Sr2VO4Cl in Pbcm, (100) surface, ending in Cl over Sr, from the bulk band edges by r2SCAN -> ionization potential 7.0 eV
ZrNb$_{3}$(PO$_{4}$)$_{6}$ in R3, (10$\bar{1}$4) facet, O termination above 3 O, from the bulk band edges by HSE06 -> ionization potential 7.1 eV
C$_{10}$H$_{8}$O$_{6}$Zn in C2/c, (1 1 $\bar{1}$) facet, O (out of CO) termination above half a layer of H, half a layer of H, H, H, C (out of CO) and C, from the bulk band edges by HSE06 -> ionization potential 6.9 eV
NaPrTe$_{2}$ in Fd$\bar{3}$m, (2 1 0) facet, Pr$_{0.5}$Te$_{0.5}$ (out of NaPrTe$_{2}$) termination above NaPr$_{0.5}$Te$_{1.5}$ (out of NaPrTe$_{2}$) and NaPrTe$_{2}$, from the bulk band edges by HSE06 (remark: 4f levels left out) -> ionization potential 4.5 eV
HgIn4P4S in R3m, (01-120) surface, ending in In4P4S over Hg, from the bulk band edges by r²SCAN+rVV10 -> ionization potential 5.6 eV
InMoO$_{4}$ in P2$_{1}$/c, (1 0 0) facet, O termination above Mo, from the bulk band edges by HSE06 -> ionization potential 8.0 eV
Sr$_{2}$V$_{2}$O$_{7}$ in C2/m, (1 1 $\bar{1}$) facet, 2 O termination above V, from the bulk band edges by r2SCAN -> ionization potential 7.3 eV
tolovkite (IrSbS) in P2$_{1}$3, (1 1 1) facet, 3 S termination above Sb, from the bulk band edges by HSE06 -> ionization potential 6.5 eV